| formula | case | functional | remark | isotropic ⁹¹Zr hyperfine coupling a [MHz] |
|---|---|---|---|---|
| monoclinic O$_2$Zr | $\mathrm{V_{O}}$-$\mathrm{N_{O}}$, charge 0, spin 1/2, on the O site with 4 Zr at a mean 2.21 Å and the O site with 3 Zr at a mean 2.09 Å, about C1 symmetry, nucleus: Zr with 5 O at 2.06 to 2.29 Å and 1 N at 2.09 Å, 3.48 Å from the atom with the most spin | r2SCAN on HSE06 geometries | hardly checked against measurements for such a metal; much of the isotropic part may be the PAW potential's error; the isotropic part is numerically unsure by about 3 MHz; the orbital term is left out, and may be large; the isotropic part lacks core polarization; in a test radical the isotropic part was over 25% off the all-electron value | -16.6 |